First-principles data

reaction Ru(EtCp)(dmpd)* → Ru(dmpd)* + (EtCp)* on Ru(0001) precovered with 3.8 NH per nm², 1.59 nm² cell, dmpd: 2,4-dimethylpentadienyl by rev-vdW-DF2 (remark: the saddle is mainly another motion than the bond's breaking) => Ru-C separation at the saddle point for the dissociating bond 2.13 Å, abs(ν_imag) at the TS, rigid slab 48 1/cm, net Bader charge of the adsorbate at the transition state -0.28 e, zero-point energy contribution to the forward activation barrier -0.11 eV